DFT results

LAK on r2SCAN geometries run on In-Ga-Zn oxide (amorphous, 1:1:4 metal atomic ratio), O atom (bonded to 1 In, 1 Ga and 2 Zn; 3.50 Å from the defect) at an O vacancy with one H 3.6 Å away (charge -1; as H on metal; the missing O was bonded to 2 In and 2 Zn; the metals nearest to the vacant site are In at 1.8 Å, In at 2.1 Å, Zn at 2.3 Å, Zn at 2.4 Å and In at 3.5 Å) (remark: such values missed their lab check; a learned potential made the glass; it may ionize in a larger cell; metals trap two of the electrons, and in HSE06 such forms are almost never as stable as charge +1) finished: ¹⁷O QCC (C_Q) = 2.48 MHz
LAK on r2SCAN geometries run on amorphous In-Ga oxide (In:Ga = 3:1), O atom (bonded to 1 In and 2 Ga at 1.86 to 2.24 Å), defect-free, quenched sample 6 (remark: such values missed their lab check; a learned potential made the glass) finished: ¹⁷O QCC (C_Q) = 3.69 MHz